Simulation summary

r2SCAN predicts that P transport along the Σ9 (221) symmetric [1-10]-tilt grain boundary in face-centered cubic Ir (remark: this method missed its lab check) has an Em of the P–vacancy complex on Ir sites, ∥ [1-10] of 1.52 eV, an Em of the P–vacancy complex on Ir sites, ∥ [11-4] of 1.66 eV, an Em(P_i) along [1-10], interstitial or interstitialcy of 0.83 eV and an Em(P_i) along [11-4], interstitial or interstitialcy of 4.01 eV.